Simulation summary

At the HSE06 level, Ru on Si's site in GeSi3 (P-4m2) (an ordered alloy, on the 1c site with 4 Si neighbours at a mean 2.36 Å) shows a nearest-neighbor Ru-Si distance (charge state 0) of 2.30 Å and an off-center displacement of Ru (charge state 0) of 0.04 Å.

According to HSE06, ruthenium at an interstitial site in 4H-SiC (P6₃mc) has a nearest-neighbor Ru-Si distance (charge state +2) of 2.16 Å, a nearest-neighbor Ru-Si distance (charge state +1) of 2.14 Å, a nearest-neighbor Ru-C distance (charge state -1) of 1.99 Å and a nearest-neighbor Ru-C distance (charge state -2) of 2.09 Å.